DFT results

crystal & symmetry & system & functional & result \\
\hline
Mn$_{3}$Si$_{2}$Se$_{6}$ & #163 & (0001) surface plane & r²SCAN & surface energy γ 0.34 J/m^2 \\
Co$_{4}$GaGe$_{3}$ & #146 & (2$\bar{1}$$\bar{1}$3) surface plane & r²SCAN & surface energy γ 1.45 J/m^2 \\
Cd4TeSeS2 & I-4 & - & r2SCAN+rVV10 & volume 28.0 A^3/atom \\
LuRuGe & #62 & - & r2SCAN+rVV10 & net spin moment 0.00 Bohr magnetons per atom \\